Calculated properties

Within PBEsol, a rhombohedral Sc3S2(0001) slab (R-3c, rhombohedral) (11.7 Å film) is found to have a work function φ of 4.1 eV.

Within MVS, a rhombohedral Mg4PtSi2(11-20) slab (R-3m, rhombohedral) (8.8 Å film) is found to have a work function φ of 4.0 eV.

Within LDA, a tetragonal ZrTaC2(101) slab (P4/nmm, tetragonal) (9.1 Å film) is found to have a work function φ of 3.7 eV.

Within PBEsol, an orthorhombic SrZn3(100) slab (Pmmn, orthorhombic) (4.3 Å film) is found to have a work function φ of 3.3 eV.

The (10-10) surface of Mg2Ga (P-62m) (9.4 Å film) was studied in PBEsol+D3(BJ), where its work function φ equals 3.4 eV.

a tetragonal Ta4Ru(100) slab (I4/m, tetragonal) (7.2 Å film) was studied in mBEEF, where its work function φ equals 3.9 eV.

Within HSEsol, an orthorhombic BaPd5Ga2(010) slab (Immm, orthorhombic) (10.6 Å film) is found to have a work function φ of 3.8 eV.

a tetragonal Nb5W4Mo(101) slab (P4/mmm, tetragonal) (12.6 Å film) was studied in HSE06, where its work function φ equals 3.8 eV.

a rhombohedral Zr2C(11-20) slab (R-3m, rhombohedral) (8.3 Å film) was studied in r2SCAN, where its work function φ equals 3.0 eV.

The (11-20) surface of RhNi2Te6 (P-31m) (10.1 Å film) was studied in r2SCAN+rVV10, where its work function φ equals 4.9 eV.

a rhombohedral BaIrNiCu(11-20) slab (R3m, rhombohedral) (6.3 Å film) was studied in rMS-RPBEl, where its work function φ equals 3.2 eV.

Within HSE06, a tetragonal Au4Cu(100) slab (I4/m, tetragonal) (9.6 Å film) is found to have a work function φ of 4.9 eV.